Calculated properties

## Y<sub>2</sub>PdPt<sub>3</sub>In<sub>2</sub> (P3m1)
r²SCAN results
abs. cross section per particle volume (small sphere in water, 400–700 nm): 23 μm²/μm³
abs. cross section per particle volume (small sphere in water, 700–1350 nm): 5.8 μm²/μm³

## Y<sub>2</sub>Pt<sub>2</sub>Sn (Cmmm)
r²SCAN results
abs. cross section per particle volume (small sphere in water, 400–700 nm): 16 μm²/μm³
abs. cross section per particle volume (small sphere in water, 700–1350 nm): 7.5 μm²/μm³